DFT results

formula, symmetry, system, lab value, functional, remark, result
ordered Cd0.25Zn0.75Te, #215, (110) facet, -, "DD-RSH-CAM, as a correction to r²SCAN+rVV10", -, ionisation energy by DD-RSH-CAM 5.86 eV; electron affinity by DD-RSH-CAM 3.36 eV
ordered Ge0.125Si0.875, #217, -, -, r²SCAN+rVV10, -, volume 20.3 Å³ per atom
ZrSn2O6, Pbcn, (310) surface, -, DFT (r2SCAN), -, surface energy 1.43 J/m²
ScRe2O6, P21/c, -, -, DFT (r2SCAN), -, shear modulus 121 GPa; Young's modulus 312 GPa
CrZr7(P2O7)8, P-1, -, -, DFT-PBEsol, the magnetic order is undecided, net moment 0.03 μB per atom
scandium palladium germanide (Sc2PdGe), #225, -, -, DFT (r2SCAN), -, shear modulus 37 GPa; Young's modulus 101 GPa
aluminum arsenide (AlAs), -, -, density 3.79 g/cm³ (298 K), DFT (LDA), -, density 3.80 g/cm³; energy above competing phases -472 meV/atom
nickel zirconium sulfide (NiZr2S4), #12, (100) facet, -, DFT (r2SCAN), -, surface energy 0.41 J/m²
lead titanium oxide (Pb4TiO6), #9, -, -, hybrid DFT (HSE06), -, calculated least direct gap 3.44 eV; calculated band gap with spin-orbit coupling 3.01 eV; density 7.41 g/cm³; energy above competing phases 85 meV/atom
Sc8C2N3, #12, (001) facet, -, DFT (r2SCAN), -, work function 4.33 eV
gallium selenide (Ga2Se5), #12, -, -, a fit to the RPA's screening (on r²SCAN's bands), -, inverse range of the screening 1.19 Å⁻¹
Bi3AsTe3, #11, -, -, HSE06+D3, -, energy of formation -0.11 eV per atom
iron cobalt silicide (Fe3Co3Si2), #160, -, -, r²SCAN+rVV10, -, bulk modulus 247 GPa
Ti-Rh compound TiRh8, #139, -, -, DFT (r2SCAN), -, shear modulus 142 GPa; Young's modulus 361 GPa
cation-ordered wurtzite Zn3WN4, -, -, -, r²SCAN+rVV10, -, density 7.50 g/cm³; energy above competing phases -172 meV/atom; cohesive energy 4.53 eV/atom
nickel vanadium oxide (Ni2V2O7), #14, "element: O, face: (1 0 -1)", -, r²SCAN+U, -, energy of a vacancy of O in a face 3.61 eV